{"formula": "gas-phase ligand exchange Si(CH3)3(N(CH3)2) + Al(CH3)3 → Si(CH3)4 + Al(N(CH3)2)(CH3)2", "xc": "transition-state theory with Eckart tunneling on PBE0-D3(BJ)//ωB97X-D3(BJ)", "remark": "not checked against measurements", "decadic logarithm of the reaction rate constant in cm³ per molecule per second at 100 °C in the high-pressure limit": -26.4, "decadic logarithm of the reaction rate constant in cm³ per molecule per second at 200 °C in the high-pressure limit": -24.5, "decadic logarithm of the reaction rate constant in cm³ per molecule per second at 300 °C in the high-pressure limit": -23.2, "decadic logarithm of the reaction rate constant in cm³ per molecule per second at 400 °C in the high-pressure limit": -22.2}
{"formula": "the gas-phase ligand exchange Rh(CH2CHCH2)(CO)2 + BH3 → RhH(CO)2 + BH2CH2CHCH2", "xc": "transition-state theory with Eckart tunneling on CCSD(T)//ωB97X-D3(BJ)", "remark": "not checked against measurements; in ωB97M-V at 300 °C it's limited by the products' separation, so only an upper bound; overstated, as the saddle lies below the reactants; its basis overbinds saddles with such heavy atoms, so the barrier is probably too low", "decadic logarithm of the reaction rate constant in cm³ per molecule per second at 100 °C in the high-pressure limit": -22.0, "decadic logarithm of the reaction rate constant in cm³ per molecule per second at 200 °C in the high-pressure limit": -18.7, "decadic logarithm of the reaction rate constant in cm³ per molecule per second at 300 °C in the high-pressure limit": -16.6, "decadic logarithm of the reaction rate constant in cm³ per molecule per second at 400 °C in the high-pressure limit": -15.0}
{"formula": "the gas-phase ligand exchange Cu(Me-amd) + AlCl3 → CuCl + Al(Me-amd)Cl2", "case": "Me-amd: N,N'-dimethylacetamidinate", "xc": "transition-state theory with Eckart tunneling on PBE0-D3(BJ)//ωB97X-D3(BJ)", "remark": "not checked against measurements; in ωB97M-V at 300 °C it's limited by collisions, so only an upper bound; overstated, as the saddle lies below the reactants; the pair may be trapped as a complex", "decadic logarithm of the reaction rate constant in cm³ per molecule per second at 100 °C in the high-pressure limit": -9.6, "decadic logarithm of the reaction rate constant in cm³ per molecule per second at 200 °C in the high-pressure limit": -9.5, "decadic logarithm of the reaction rate constant in cm³ per molecule per second at 300 °C in the high-pressure limit": -9.5, "decadic logarithm of the reaction rate constant in cm³ per molecule per second at 400 °C in the high-pressure limit": -9.5}
{"formula": "the gas-phase protolysis Al(CH3)3 + CH3CH(CH3)OH → Al(CH3CH(CH3)O)(CH3)2 + CH4", "xc": "transition-state theory with Eckart tunneling on PBE0-D3(BJ)//ωB97X-D3(BJ)", "remark": "the same calculation in ωB97M-V missed its lab check on rates; overstated, as the saddle lies below the reactants", "decadic logarithm of the reaction rate constant in cm³ per molecule per second at 100 °C in the high-pressure limit": -11.3, "decadic logarithm of the reaction rate constant in cm³ per molecule per second at 200 °C in the high-pressure limit": -12.1, "decadic logarithm of the reaction rate constant in cm³ per molecule per second at 300 °C in the high-pressure limit": -12.6, "decadic logarithm of the reaction rate constant in cm³ per molecule per second at 400 °C in the high-pressure limit": -12.9}
{"formula": "the gas-phase oxidative addition Ni(CO)3 + SiH2Cl2 → Ni(SiH2Cl)Cl(CO)3", "xc": "transition-state theory with Eckart tunneling on r²SCAN-D4//ωB97X-D3(BJ)", "remark": "the same calculation in ωB97M-V missed its lab check on rates; may be far slower at low pressure", "decadic logarithm of the reaction rate constant in cm³ per molecule per second at 100 °C in the high-pressure limit": -28.3, "decadic logarithm of the reaction rate constant in cm³ per molecule per second at 200 °C in the high-pressure limit": -25.5, "decadic logarithm of the reaction rate constant in cm³ per molecule per second at 300 °C in the high-pressure limit": -23.6, "decadic logarithm of the reaction rate constant in cm³ per molecule per second at 400 °C in the high-pressure limit": -22.3}
{"formula": "gas-phase formation of SiCl3I and H2 from SiHCl3 and HI by protonolysis", "xc": "transition-state theory with Eckart tunneling on CCSD(T)//ωB97X-D3(BJ)", "remark": "the same calculation in ωB97M-V missed its lab check on rates; its basis overbinds saddles with such heavy atoms, so the barrier is probably too low", "decadic logarithm of the reaction rate constant in cm³ per molecule per second at 100 °C in the high-pressure limit": -40.2, "decadic logarithm of the reaction rate constant in cm³ per molecule per second at 200 °C in the high-pressure limit": -34.5, "decadic logarithm of the reaction rate constant in cm³ per molecule per second at 300 °C in the high-pressure limit": -30.7, "decadic logarithm of the reaction rate constant in cm³ per molecule per second at 400 °C in the high-pressure limit": -28.0}
{"formula": "gas-phase reaction HfI4 + Si(NH2)(OSiH3)3 → Hf(NHSi(OSiH3)3)I3 + HI", "case": "second reactant: a molecular model of an amino group on oxide; surface modeled: silicon oxynitride", "xc": "transition-state theory with Eckart tunneling on ωB97M-V//ωB97X-D3(BJ)", "remark": "not checked against measurements; the pair has a much lower bound form, so the molecule may stay on the site instead; another of the model's groups binds in the highest saddle, which may lie too low", "decadic logarithm of the reaction rate constant in cm³ per molecule per second at 100 °C in the high-pressure limit": -19.4, "decadic logarithm of the reaction rate constant in cm³ per molecule per second at 200 °C in the high-pressure limit": -18.9, "decadic logarithm of the reaction rate constant in cm³ per molecule per second at 300 °C in the high-pressure limit": -18.6, "decadic logarithm of the reaction rate constant in cm³ per molecule per second at 400 °C in the high-pressure limit": -18.3}
{"formula": "the gas-phase oxidative addition IrH(CO)3 + NH3 → IrH2(NH2)(CO)3", "xc": "transition-state theory with Eckart tunneling on PW6B95-D3(BJ)//ωB97X-D3(BJ)", "remark": "the same calculation in ωB97M-V missed its lab check on rates; may be far slower at low pressure", "decadic logarithm of the reaction rate constant in cm³ per molecule per second at 100 °C in the high-pressure limit": -32.6, "decadic logarithm of the reaction rate constant in cm³ per molecule per second at 200 °C in the high-pressure limit": -28.6, "decadic logarithm of the reaction rate constant in cm³ per molecule per second at 300 °C in the high-pressure limit": -25.9, "decadic logarithm of the reaction rate constant in cm³ per molecule per second at 400 °C in the high-pressure limit": -24.0}